Within r2SCAN, antiperovskite Mn4N [Pm-3m] (at 6 GPa) is found to have a lattice constant a of 3.916 Å, a density of 6.462 g/cm³, a mean distance to the nearest neighbour of 2.120 Å, a shortest distance from Mn to its first shell of neighbours of 1.958 Å, a longest distance from Mn to its first shell of neighbours of 2.769 Å and a change in volume of -4.995 %. Experimentally, Mn4N (Fe4N type, Pm-3m) at ambient pressure has a = 3.868 Å (N-rich limit of homogeneity range). Experimentally, Mn4N (Pm-3m) at ambient pressure has a density of 6.789 g/cm³ (X-ray density).
Ta2NbN3 [P-62c] was studied in PBEsol+DMFT, where its largest lasting moment of a d shell in the paramagnet equals 0.083 μB, its largest instantaneous moment of a d shell equals 1.570 μB and its mass enhancement of the quasiparticles equals 1.023.
Within r2SCAN, Ti4MoCo3 [P4/mmm] is found to have a density of states within about 0.2 eV of the Fermi level of 0.904 states/eV per atom.
Within HISS, RbLiSnCl6 [P312] is found to have a calculated smallest direct gap of 5.138 eV.
Within HSE06, CsCuC2 [P4/mmm] is found to have a calculated band gap of 2.9 eV.
YGe3 [Pm-3m] was studied in HSE06, where its lowest optical phonon at the zone centre (negative if imaginary) equals -27.58 cm⁻¹.
Sc5In3N8 [R-3m] was studied in PBEsol, where its lowest optical phonon at the zone centre (negative if imaginary) equals 61.02 cm⁻¹, its mean electronic relative permittivity equals 9.409, its mean lattice thermal conductivity at 300 K equals 10.28 W/(m K), its lattice thermal conductivity along the c axis at 300 K equals 8.165 W/(m K), its mean lattice thermal conductivity at 300 K with a single isotope of each element equals 10.29 W/(m K) and its long-wavelength refractive index (mean over directions) equals 3.067.
SrB2PtO6 [R-3] (under an applied pressure of 8 GPa) was studied in PBEsol, where its calculated band gap equals 2.4 eV.
CsKCdO2 [C2/m] was studied in r2SCAN (remark: without LO-TO splitting), where its highest zone-center phonon equals 506 cm⁻¹.
BaCdF4 [Cmc21] was studied in r²SCAN+D3(BJ)-ATM (remark: doubtful: it includes the strain energy of another functional's geometry), where its formation energy equals -3.3 eV per atom.
Within r2SCAN, BaMgPH [P63mc] (ε_biax = -3% in the (0001) plane) (remark: without LO-TO splitting) is found to have a highest zone-center phonon of 1208 cm⁻¹.
Within r2SCAN, Sr2In2O2Te3 [C2/m] (remark: doubtful) is found to have a static dielectric constant of 33.